Formula & Space group & Functional & Result \\
\hline
PbLuCuTe3 & #63 & HSE06 & calculated direct band gap 1.58 eV \\
K2NiP2 & #63 & r2SCAN & net magnetic moment μ 0.1 μB per atom \\
La2MgReO6 & P21/c & r2SCAN & formation energy -3.0 eV atom⁻¹ \\
VFeNi2 & Pmmm & r2SCAN & density 8.21 g cm⁻³; energy relative to competing phases 54 meV atom⁻¹; E_coh 4.79 eV atom⁻¹; DOS at the Fermi level 0.52 per eV per atom \\
AuCl & #72 & HSE06 & calculated Eg 3.0 eV \\
Be2NbN3 & #60 & r2SCAN & calculated direct band gap 2.15 eV \\
Ca3Mn2Ag2Bi4 & #5 & r²SCAN+rVV10 & V/N 27 Å³/atom \\
HfTi2Cr3Ge3 & #14 & r2SCAN & maximum atomic magnetic moment μ_max 2.81 μB; saturation magnetic polarisation Js 0.00 T; Fermi-level spin polarization magnitude 0.0 % \\
Ba2CrTcO6 & R-3m & r²SCAN+U & density 6.48 g cm⁻³; energy relative to competing phases 12 meV atom⁻¹; DOS at the Fermi level 0.38 per eV per atom \\
Li2MgSiO4 & I-4 & PBEsol & formation energy -2.6 eV atom⁻¹ \\
Y3Ge2 & P4/mbm & r2SCAN & V/N 24 Å³/atom \\
1144-type KCaFe4As4 & - & r2SCAN & rigidity modulus 24 GPa; elastic modulus 61 GPa \\
BaSrCaWO6 & #8 & r2SCAN & calculated Eg 3.5 eV \\
PbSb2O6-type CaSb2O6 & P-31m & derived from r²SCAN and from AFQMC on cohesion (with the RPA's size correction) & AFQMC cohesive energy density 0.351 eV/Å³ \\
K2NaSb & #129 & r²SCAN+rVV10 & V/N 32 Å³/atom \\
AgFe2F7 & #36 & r²SCAN+U & density 4.17 g cm⁻³ \\